When Co(acac)3* decomposition to Co(acac)2* and acac* over Co(0001) (acac: acetylacetonate) is calculated with harmonic transition-state theory on optB88-vdW//rev-vdW-DF2 (remark: the same calculation in rev-vdW-DF2 missed its lab check on barriers; close to its periodic image, so may depend on the cell's size; it probably has a faster way to split; no saddle, and the path may rise further), the log10 k_fwd (s⁻¹) at 200 °C is 10.0, the log10 k_fwd (s⁻¹) at 300 °C is 10.5, the log10 k_fwd (s⁻¹) at 400 °C is 10.8, the log₁₀(k_−1/s⁻¹), reverse step, per site with θ = 1 for each reacting adsorbate, T = 300 °C is 8.1 and the log10 of the reaction probability per incident gas molecule at 300 °C is 0.0.
We ran harmonic transition-state theory on optB88-vdW//rev-vdW-DF2 on the reaction Cu(iPr-amd)* → Cu(CH3CH(CH2)NC(CH3)NCH(CH3)CH3)* + H* on Al-terminated θ-CuAl2(001) precovered with 5.5 C2H5 per nm² (1.83 nm² cell, iPr-amd: N,N'-diisopropylacetamidinate) (remark: the same calculation in rev-vdW-DF2 missed its lab check on clean surfaces' barriers; the surface itself rearranges; the layer rearranges into a higher form than its reference, and a lower one may exist; an adsorbed state may be short-lived; may be too fast, as any rise to the separated fragments isn't counted) and found that its log10 k_fwd (s⁻¹) at 200 °C is -6.8, its log10 k_fwd (s⁻¹) at 300 °C is -3.4 and its log10 k_fwd (s⁻¹) at 400 °C is -1.0.
When the reaction AlH3Br* → AlH2Br* + H* on Al-terminated D023-ZrAl3(110) is calculated with harmonic transition-state theory on optB88-vdW//rev-vdW-DF2 (remark: the same calculation in rev-vdW-DF2 missed its lab check on barriers), the log10 k_fwd (s⁻¹) at 200 °C is 12.6, the log10 k_fwd (s⁻¹) at 300 °C is 12.7, the log10 k_fwd (s⁻¹) at 400 °C is 12.8 and the log₁₀(k_−1/s⁻¹), reverse step, per site with θ = 1 for each reacting adsorbate, T = 300 °C is 10.1.
When the elementary step N2O* → NO* + N* on CO-covered Rh(111) with 9.9 preadsorbed CO per nm² (periodic surface cell of 1.01 square nanometres) is calculated with harmonic transition-state theory on optB88-vdW//rev-vdW-DF2 (remark: the same calculation in rev-vdW-DF2 missed its lab check on clean surfaces' barriers; the barrier may be too high, as the path starts above the reactants' lowest state; the barrier may be too low, as DFT didn't follow the whole path; an earlier saddle may be higher), the log10 k_fwd (s⁻¹) at 200 °C is 4.5, the log10 k_fwd (s⁻¹) at 300 °C is 5.9, the log10 k_fwd (s⁻¹) at 400 °C is 6.8, the log₁₀(k_−1/s⁻¹), reverse step, per site with θ = 1 for each reacting adsorbate, T = 300 °C is 0.8 and the log10 of the reactive sticking probability at 300 °C, assuming no blocking by the layer is -5.0.
We ran harmonic transition-state theory on r2SCAN+rVV10//rev-vdW-DF2 on H loss from cyclo[CH(O)CHCHCH2CHCH]* to the surface, giving cyclo[CH(O)CHCHCHCHCH]* + H*, on Ir(100) (remark: the same calculation in rev-vdW-DF2 missed its lab check on barriers) and found that its log10 k_fwd (s⁻¹) at 200 °C is 8.2, its log10 k_fwd (s⁻¹) at 300 °C is 9.1, its log10 k_fwd (s⁻¹) at 400 °C is 9.8 and its log₁₀(k_−1/s⁻¹), reverse step, per site with θ = 1 for each reacting adsorbate, T = 300 °C is 3.3.
We ran harmonic transition-state theory on RPBE//rev-vdW-DF2 on the reaction Co(iPr-amd)2* → Co(iPr-amd)* + iPr-amd* on Co/Si-terminated CoSi(100) precovered with 14.1 Si per nm² (1.56 nm² cell, iPr-amd: N,N'-diisopropylacetamidinate) (remark: the barrier may be far too high, as the path may not begin at the reactant's lowest pose; the path may rise further; only an estimate, as no saddle converged; may be too fast, as any rise to the separated fragments isn't counted; may be bound too weakly, as this method favours another spin; the reactant is unbound in this method, so this means little) and found that its log10 k_fwd (s⁻¹) at 200 °C is 8.8, its log10 k_fwd (s⁻¹) at 300 °C is 9.5 and its log10 k_fwd (s⁻¹) at 400 °C is 10.0.
We ran harmonic transition-state theory on RPBE//rev-vdW-DF2 on AlHCl2* → AlHCl* + Cl* on the Al-terminated Ni2Al3(10-11) surface and found that its log10 k_fwd (s⁻¹) at 200 °C is 9.3, its log10 k_fwd (s⁻¹) at 300 °C is 9.9, its log10 k_fwd (s⁻¹) at 400 °C is 10.3, its log₁₀(k_−1/s⁻¹), reverse step, per site with θ = 1 for each reacting adsorbate, T = 300 °C is 6.6 and its log10 of the reaction probability per incident gas molecule at 300 °C is 0.0.
We ran harmonic transition-state theory on rev-vdW-DF2 on the dissociation of adsorbed CH2CH2I into adsorbed CH2CHI and H on Pt(111) (remark: this method missed its lab check on barriers) and found that its log10 k_fwd (s⁻¹) at 200 °C is 4.0, its log10 k_fwd (s⁻¹) at 300 °C is 5.5, its log10 k_fwd (s⁻¹) at 400 °C is 6.6 and its log₁₀(k_−1/s⁻¹), reverse step, per site with θ = 1 for each reacting adsorbate, T = 300 °C is 2.4.
We ran harmonic transition-state theory on RPBE//rev-vdW-DF2 on scission of Si3H8* into SiH3SiH2* and SiH3* on Si-terminated WSi2 (112) in its tetragonal form, precovered with 8.0 Cl atoms per nm² (periodic surface cell of 1.24 square nanometres) (remark: the surface itself rearranges; the layer rearranges into a lower form than its reference; the layer has a lower arrangement that the search missed; counts from the reactant's rearranged layer; the top may be too high, as its layer is in a higher form than the reactant's; may include a further rebuilding of the surface; the reactant is unbound in this method, so this means little) and found that its log10 k_fwd (s⁻¹) at 200 °C is -26.3, its log10 k_fwd (s⁻¹) at 300 °C is -19.9 and its log10 k_fwd (s⁻¹) at 400 °C is -15.4.
When the reaction cyclo[C(C)CHCHCHCH]* → CHCHC(C)CHCH* on Si-terminated HfSi(210) (axes b < c < a) is calculated with harmonic transition-state theory on optB88-vdW//rev-vdW-DF2 (remark: the same calculation in rev-vdW-DF2 missed its lab check on barriers), the log10 k_fwd (s⁻¹) at 200 °C is -1.0, the log10 k_fwd (s⁻¹) at 300 °C is 1.4, the log10 k_fwd (s⁻¹) at 400 °C is 3.2 and the decadic logarithm of the backward rate coefficient in s⁻¹ at 300 °C is 5.3.
We ran harmonic transition-state theory on RPBE//rev-vdW-DF2 on the reaction Ru(acac)2(CO)2* + H* → Ru(acac)(CO)2* + Hacac* on Ru(10-11) (Hacac: acetylacetone (enol), acac: acetylacetonate) (remark: the path may rise further; the barrier may be far too high, as the path may not begin at the reactant's lowest pose; only an estimate, as no saddle converged) and found that its lg(k_f/s⁻¹) at 200 °C, site-normalised, unit coverages is -2.6, its lg(k_f/s⁻¹) at 300 °C, site-normalised, unit coverages is 0.3, its lg(k_f/s⁻¹) at 400 °C, site-normalised, unit coverages is 2.3 and its log₁₀(k_−1/s⁻¹), reverse step, per site with θ = 1 for each reacting adsorbate, T = 300 °C is -7.0.
We ran harmonic transition-state theory on r2SCAN+rVV10//rev-vdW-DF2 on the reaction Ti(CH3CH(CH3)O)* → Ti(CH3CH(CH2)O)* + H* on Si/Ti-terminated C54-TiSi2(131) (axes a < b < c) (remark: the same calculation in rev-vdW-DF2 missed its lab check on barriers; the barrier may be too low, as DFT didn't follow the whole path) and found that its log10 k_fwd (s⁻¹) at 200 °C is 7.3, its log10 k_fwd (s⁻¹) at 300 °C is 8.2, its log10 k_fwd (s⁻¹) at 400 °C is 8.8 and its log₁₀(k_−1/s⁻¹), reverse step, per site with θ = 1 for each reacting adsorbate, T = 300 °C is 9.8.